* CaTi2O4 (calcium titanium oxide) (Cmcm), substitutional Sb impurity at the Ti site (Sb_Ti), 1 in 12: PET-OMAD-S (machine-learned potential) substitution energy 6.07 eV
* AgCuInGaSe4 (I-4), substitutional Zn impurity at the In site (Zn_In), 1 in 4: DFT-r2SCAN substitution energy 0.39 eV
* MgCdSi2P4 (I-4), Ga substituting for Cd, 1 in 4: DFT-HSE06 (remark: doubtful: it includes the strain energy of another functional's geometry) substitution energy 0.83 eV
* Ti2MoCu (P4/mmm), Mn substituting for Ti, 1 in 16: MACE-MPA-0 (machine-learned potential) substitution energy 0.52 eV